A neutral magnesium antisite on the zinc site in ordered Mg₀.₂₅Zn₀.₇₅O (Pm-3m) (pure-element reservoirs, 32-atom supercell) was studied in TPSS (remark: doubtful: it includes the strain energy of another functional's geometry), where its formation energy equals -2.9 eV. An oxygen dopant on a nitrogen site (site 2 of 2) in beta-silicon nitride (with 4.17% oxygen) was studied in DFT (PBEsol), where its unit cell dimension a equals 7.637 angstrom, its lattice parameter c equals 2.921 angstrom, its doped-site bond distance d_avg, averaged over the 3 nearest neighbours equals 1.805 angstrom and its change in cell volume per atom equals 0.559 %. FeCoNi (P3m1) was studied in r²SCAN+rVV10, where its calculated band gap equals 0.0 eV. Within PBE+D3(BJ), a freestanding sheet of Au1 H4 Li3 O4 (Cm) (1 monolayer) is found to have a formation energy per atom of -1.2 eV per atom. Within DFT (PBEsol), the (001) δ′-dititanium nitride surface (thickness t = 4.4 Å) is found to have a work function Φ of 3.4 eV. A neutral zinc antisite on the tellurium site in ordered ZnSe₀.₅Te₀.₅ (P3m1) (pure-element reservoirs, 36-atom supercell) was studied in DFT (PBE) (remark: doubtful: it includes the strain energy of another functional's geometry), where its formation energy equals 2.8 eV. the (101) Al4 Cu1 Pt1 surface (P4/mmm) (thickness t = 6.7 Å) was studied in DFT (r2SCAN) (remark: doubtful: it includes the strain energy of another functional's geometry), where its γ_surf equals 1.3 J/m2. the (100) Nb1 W2 surface (I4/mmm) (thickness t = 8.0 Å) was studied in DFT (PBE), where its electronic DOS in a window of about ±0.2 eV centered on the Fermi energy equals 1.062 states/eV per atom. Within r²SCAN+D4, beta-MgCl2 (P-3m1) (under +1% of biaxial strain in the (0001) plane) is found to have a calculated largest Eg near the Fermi energy of 6.040 eV and a calculated energy separation between the highest filled and lowest empty states of 6.040 eV. Experiment gives unstrained MgCl2 (R-3m) a band gap of 9.2 eV. Within HSE06@PBE, Na1 S1 Se1 Y1 (Cm) is found to have a calculated band gap of 3.1 eV. Within DFT (PBE), the (010) Hg2 S1 Se2 Zn1 surface (Cm) (thickness t = 4.2 Å) is found to have an EA of 4.1 eV. Within TPSS, a chlorine dopant on a tellurium site (site 3 of 3) in a sheet of ordered Sb₂Se₁.₅Te₁.₅ (1 in every 6 substituted) (remark: doubtful) is found to have a work function Φ of 4.4 eV. A silicon dopant on a phosphorus site in P2 Sr1 Zn2 (P-3m1) (1 in every 12 substituted) was studied in DFT (PBEsol), where its energy of substitution equals 1.8 eV. An antimony dopant on a copper site in a sheet of Cu1 O2 Sn1 (with 25% antimony) was studied in DFT (LDA), where its height difference Δz between the highest and lowest atoms equals 2.239 angstrom, its doped-site bond distance d_avg, averaged over the 4 nearest neighbours equals 2.074 angstrom and its relative variation of the area per atom equals 1.210 %. Within PBE+rVV10L, Ge6 Nb2 Ta1 (C222) (remark: doubtful: it includes the strain energy of another functional's geometry) is found to have a formation energy per atom of -0.4 eV per atom. The (010) surface of diaspore (HAlO2) (Pnma) (5.7 Å film) was studied in DFT (PBEsol), where its IP equals 7.2 eV. A scandium dopant on a zirconium site in ordered Hf₀.₆Zr₀.₄N (R-3m) (with 25% scandium) was studied in revPBE, where its electronic DOS in a window of about ±0.4 eV centered on the Fermi energy equals 0.290 states/eV per atom. Within DFT (PBE), the (110) surface of AgNiCuAl (P4mm) (4.1 Å film) is found to have a work function Φ of 4.2 eV. Co1 Ge1 Ni1 Si1 (Pmn2₁) was studied in PW91 (remark: doubtful: it includes the strain energy of another functional's geometry), where its formation energy per atom equals -0.4 eV per atom. W2Ta (P-3m1) was studied in vdW-DF-cx, where its electronic DOS in a window of about ±0.4 eV centered on the Fermi energy equals 0.465 states/eV per atom. Within PET-OMat-S (machine-learned potential), Ge1 Pd6 Si2 (P-62m) is found to have a bulk modulus K of 164 GPa. Within DFT (PBEsol), a neutral oxygen vacancy (next to 2 Nb) in Ba₃MgNb₂O₉ (barium magnesium niobate) (P-3m1) (pure-element reservoirs, 30-atom supercell) is found to have a formation energy of 6.2 eV. A neutral Ti-on-Ta antisite in TaTiSe4 (P-6m2) (24-atom cell) was studied in PBE+D3(BJ), where its electronic DOS in a window of about ±0.4 eV centered on the Fermi energy equals 0.569 states/eV per atom. Within DFT (r2SCAN), an arsenic dopant on a silicon site (next to 3 Hf, 2 Si and 4 Ti) in ordered Hf₀.₅Ti₀.₅Si (Pmn2₁) (1 in every 16 substituted) is found to have an electronic DOS in a window of about ±0.4 eV centered on the Fermi energy of 0.325 states/eV per atom.